Simulation summary

HSE06 on r2SCAN geometries run on MgZnO2, Pmc2₁ phase, with 12.5% of Zn replaced by Mo (2.6 × 10^21 cm^-3), ordered alloy, periodic neutral dopants, undoped r2SCAN lattice, site symmetry m, no SOC (remark: not checked against measurements; the host is distorted throughout the cell; another form is close in energy, and other methods may prefer it) finished: calculated HOMO–LUMO gap of the doped supercell over the sampled k-points = 2.387 eV
TASK on r2SCAN geometries run on selenium-doped 4H-SiC (P6_3mc) containing 1.3×10²¹ cm⁻³ of substitutional Se_Si (2.78% of that sublattice), neutral dopant in a periodic supercell, quasi-cubic site with 4 C neighbors, undoped r2SCAN lattice parameters, 3m site symmetry, without SOC (remark: not checked against measurements; another form is close in energy, and other methods may prefer it; other states lie between the host-like edges) finished: calculated HOMO–LUMO gap of the doped supercell over the sampled k-points = 0.181 eV
HSE06 on r2SCAN geometries run on α-Ga2O3 (R-3c) with Nb on 6.25% of the Ga sites (2.6×10²¹ cm⁻³), periodic array of neutral dopants, at the undoped r2SCAN lattice, no spin-orbit coupling (remark: not checked against measurements; other states lie between the host-like edges) finished: calculated HOMO–LUMO gap of the doped supercell over the sampled k-points = 0.640 eV
TASK on r2SCAN geometries run on SiGe:Se (F-43m, [Se] = 1.5×10²¹ cm⁻³, 6.25% of the Ge sublattice), long-range-ordered alloy, regularly spaced neutral dopants, constrained to the pristine r2SCAN cell, no SO coupling (remark: not checked against measurements; its carriers are neither clearly free nor bound) finished: calculated HOMO–LUMO gap of the doped supercell over the sampled k-points = 0.104 eV
TASK on r2SCAN geometries run on P63mc phase of AlN incorporating 3.0×10²¹ Te atoms per cm³ in place of 6.25% of its N atoms, neutral dopants arranged periodically, fixed undoped r2SCAN cell, without spin-orbit interaction (remark: not checked against measurements; the structure may be peculiar to so small a cell) finished: calculated HOMO–LUMO gap of the doped supercell over the sampled k-points = 1.521 eV
HSE06 on r2SCAN geometries run on magnesium-doped 4H-SiC (P6_3mc) containing 3.0×10²¹ cm⁻³ of substitutional Mg_Si (6.25% of that sublattice), neutral dopant in a periodic supercell, quasi-cubic site with 4 C neighbors, undoped r2SCAN lattice parameters, 3m site symmetry, without SOC (remark: not checked against measurements; another form is close in energy, and other methods may prefer it) finished: calculated HOMO–LUMO gap of the doped supercell over the sampled k-points = 0.330 eV
TASK on r2SCAN+rVV10 geometries run on Re_Hf-doped HfS2 (P-3m1) at 11.1% site fraction, 1.7×10²¹ Re/cm³, bulk layered host at its undoped r2SCAN+rVV10 lattice constants, regularly spaced neutral dopants, without spin-orbit effects (remark: not checked against measurements; other states lie between the host-like edges) finished: calculated HOMO–LUMO gap of the doped supercell over the sampled k-points = 1.613 eV